DFT results

Formula, Space group, Theory, Remark, Enthalpy of formation [eV/atom]
La4PTe3, Cmmm, PET-MAD-S 1.6 (machine-learned potential), -, -1.88
ZrSn₂SSe₅, P3m1, SCAN, doubtful: it includes the strain energy of another functional's geometry, -0.79
iron(III) iodide, R3̄, rVV10, doubtful, -0.46
CoIn₃Ni₄, P4/mmm, DFT (r2SCAN), -, -0.05
Rb₂SCl₄, I4/mmm, AM05, -, -1.30
HfNb₃Co₈Ru₄, Pm3̄m, AM05, doubtful: it includes the strain energy of another functional's geometry, 0.09
SrTl₂P₂, P6₃/mmc, TM, -, -0.33
SrSn₂Te₃, Immm, PET-OMat-S (machine-learned potential), -, -0.76
TlRbLa2O4, P-6m2, OFR2, -, -2.55
Ti₃In, I4/mmm, LAK, doubtful: it includes the strain energy of another functional's geometry, -0.11
Mo₃Rh₄Ir, Cmm2, vdW-DF-cx, doubtful: it includes the strain energy of another functional's geometry, -0.14
LiTiIrSi, F4̄3m, RPA@r2SCAN, -, -0.81
Pb₂Zn₅S₅Se₂, R3m, SG4, doubtful: it includes the strain energy of another functional's geometry, -0.52
C6H2Cl4, P21/c, DFT (LDA), -, -0.14
ordered In₄.₅Al₁.₅O, P3̄m1, DFT (PBEsol), -, -0.11
MgTiZnGa, Pmmm, vdW-DF-C09, -, -0.28